| Crystal | Case | Method | Remark | Projection of the CBM state onto V [%] | E_c(minority spin) − E_c(majority spin) [eV] |
|---|---|---|---|---|---|
| diamond-cubic Ge (Fd-3m) with 3.12% of its atoms replaced by V (1.4×10²¹ cm⁻³) | periodic array of neutral dopants, at the undoped r2SCAN lattice, no spin-orbit coupling, conduction band edge taken at L | r²SCAN | not checked against measurements | 2.4 | 0.021 |
| 2H-WSe2 (P63/mmc) with V on 12.5% of the W sites (2.0×10²¹ cm⁻³) | bulk layered crystal, periodic array of neutral dopants, at the undoped r2SCAN+rVV10 lattice, no spin-orbit coupling | LAK on r2SCAN+rVV10 geometries | not checked against measurements | 18 | 0.082 |
| SiGe (F-43m) with V on 1.56% of the Ge sites (3.7×10²⁰ cm⁻³) | ordered alloy, periodic array of neutral dopants, at the undoped r2SCAN lattice, no spin-orbit coupling | TASK on r2SCAN geometries | not checked against measurements | 15 | -0.038 |